First-principles data

r²SCAN+U gives triclinic CrMn2ZnO6 (P1) a local magnetic moment on Cr of 2.35 Bohr magnetons.

r²SCAN+rVV10 gives Rb2AgMgCl5 (Cmc21) a cell volume per atom of 26.9 Å^3/atom.

r²SCAN+rVV10 gives trigonal Hg2RbCs3Cl8 (P-3m1) a computed min. direct gap of 3.63 eV and a computed Eg (with SOC) of 3.57 eV.

r²SCAN gives orthorhombic AuPd5Y6 (Immm) a D(EF) of 0.63 per eV per atom.

r²SCAN gives tetragonal MoTa4As4 (I4/m) a CIELAB lightness L* of 75, an a* coordinate in CIELAB color space of 0.00, a color parameter b* of 6 and a chroma (C*ab) of 6.

r²SCAN+rVV10 shifted to the HSE06 gap gives ZnIn3AsTe4 (P1) a computed E_onset − Eg of 0.07 eV, an absorption threshold for vertical transitions at α = 10 μm⁻¹ of 2.40 eV, an α_direct at λ = 589 nm of 5.5 per μm and a photovoltaic efficiency limit of a 0.5 μm film from direct optical transitions of 29.7 %.

r²SCAN gives monoclinic Al7Au4La3 (C2/m) (remark: metallic, and in good metals electrons carry most of the heat) a B/G of 1.82, a longitudinal speed of sound of 4.48 km s⁻¹, a transverse sound velocity of 2.52 km s⁻¹, a mean sound speed of 2.81 km s⁻¹, a characteristic Debye temperature Θ of 304 K and a κ_min of 0.70 W m-1 K-1.

r²SCAN shifted to the HSE06 gap + SOC predicts that tetragonal RbAtF (I4/mmm) has a computed E_onset − Eg of 0.53 eV, an absorption threshold for vertical transitions at α = 10 μm⁻¹ of 3.20 eV, an α_direct at λ = 589 nm of 2.6 per μm and a photovoltaic efficiency limit of a 0.5 μm film from direct optical transitions of 23.2 %.

r²SCAN predicts that Li4NbO4 (I4/m) has a reflectance at 450 nm of 39 %, a reflectance at 550 nm of 40 %, a reflectance at 633 nm of 40 % and a reflectance at 650 nm of 40 %.

r²SCAN+rVV10 gives orthorhombic CuGdBaSe3 (Cmcm) a ΔHf of -1.84 eV per atom.

r²SCAN gives hexagonal AlGaPt2Ti2 (P-6m2) an absolute value of the nuclear quadrupole coupling constant of gallium of 39.5 MHz, a position of the highest-frequency peak in the gallium NQR spectrum of 19.7 MHz, a Vzz at the Al nucleus of 3.18 ×10²¹ V/m², an Al-site field-gradient asymmetry parameter of 0.00, an absolute value of the nuclear quadrupole coupling constant of aluminum of 11.3 MHz and a position of the highest-frequency peak in the aluminum NQR spectrum of 3.38 MHz.

r²SCAN predicts that CaNi3ZnAl (P2/m) has a single-crystal elastic constant C44 of 55.4 GPa, a single-crystal elastic constant C55 of 52.3 GPa, a single-crystal elastic constant C66 of 68.0 GPa, a single-crystal elastic constant C15 of 6.0 GPa, a single-crystal elastic constant C25 of -11.4 GPa and a single-crystal elastic constant C35 of -1.3 GPa.

r²SCAN gives tetragonal RhRu2V (P4/mmm) a ΔHf of -0.21 eV per atom.

r²SCAN + SOC gives LaCuTe2 (P-421m) a valence-band spin splitting Δv of 41 meV, a spin-orbit-induced spin splitting in the conduction band of 0.00 meV and a conduction-band spin-splitting coefficient α of 0.06 eV Å.

r²SCAN gives Hf3Fe2In3 (P-62m) an ε2^inter(0.5 eV) of 65, an ε2^inter(0.75 eV) of 44, an ε2^inter(1 eV) of 33, an ε2^inter(1.25 eV) of 28, an ε2^inter(1.5 eV) of 29 and an ε2^inter(2 eV) of 21.

r²SCAN+rVV10 gives tetragonal CaKRbCl4 (I4mm) a Rb 4p electron count per atom (filled states) of 6.0, an occupied Rb 4p band centre relative to the VBM of -8.63 eV, a K 3p electron count per atom (filled states) of 6.0, an occupied K 3p band centre relative to the VBM of -11.65 eV, a Cl 3p electron count per atom (filled states) of 5.8 and an occupied Cl 3p band centre relative to the VBM of -0.99 eV.